Simulation summary

transition-state theory on rev-vdW-DF2//r²SCAN+rVV10 run on hydroxylated α-cristobalite SiO2(101) with 4.9 single silanols per nm², reaction O-SiH3* + H2O2 → O-SiH2(OH)* + H2O (oxidant's insertion; following O-H* + SiH3(NiPr2) → O-SiH3* + HNiPr2; the grafted Si is bonded to one O of the surface), surface supercell of 1.63 nm² (remark: not checked against measurements) finished: log10 of the rate constant in s⁻¹ from the adsorbed state at 300 °C = 7.3, log10 of the rate constant in s⁻¹ from the adsorbed state at 400 °C = 7.9